Simulation summary

CaTiO2 [R-3m, rhombohedral] | r²SCAN+U | total magnetic moment per atom 0.00 μB/atom
Ta3Ir3Bi2 [R3m, rhombohedral] | r²SCAN+rVV10 | total magnetic moment per atom 0.00 μB/atom
Cu2Zn3O4 [P-3m1] | r2SCAN meta-GGA | total magnetic moment per atom 0.00 μB/atom
CaFe4As12 skutterudite | r2SCAN meta-GGA | total magnetic moment per atom 0.00 μB/atom
Ti3B2 [Pnnm] | r2SCAN meta-GGA | total magnetic moment per atom 0.00 μB/atom
Ba2YTaO6 [I4/m, tetragonal] | r2SCAN meta-GGA | total magnetic moment per atom 0.00 μB/atom
Ti2Nb3Fe10Sn5 [Immm, orthorhombic] | r2SCAN meta-GGA | total magnetic moment per atom 0.00 μB/atom
KLaAg6Sc3NbO12 [P312, trigonal] | r2SCAN meta-GGA | total magnetic moment per atom 0.00 μB/atom
Cu2FeAlO5 [Cmcm, orthorhombic] | r²SCAN+U | total magnetic moment per atom 0.00 μB/atom
Ca7LaCo8N8 [I-4m2] | r2SCAN meta-GGA | total magnetic moment per atom 0.00 μB/atom
Rb2HgP [R-3m, rhombohedral] | r2SCAN meta-GGA | total magnetic moment per atom 0.00 μB/atom
La5Ti4RuO18 [R3, rhombohedral] | r²SCANh | total magnetic moment per atom 0.00 μB/atom
Y2Mn3P4 [Pnma, orthorhombic] | r²SCAN+rVV10 | total magnetic moment per atom 0.00 μB/atom
TiCo2Pt [Fm-3m, cubic] | r2SCAN meta-GGA | total magnetic moment per atom 0.70 μB/atom
Cu2ZrRuO6 [C2/m, monoclinic] | r2SCAN meta-GGA | total magnetic moment per atom 0.10 μB/atom
CuInSnSiN4 [P21/c] | r²SCAN+rVV10 | total magnetic moment per atom 0.00 μB/atom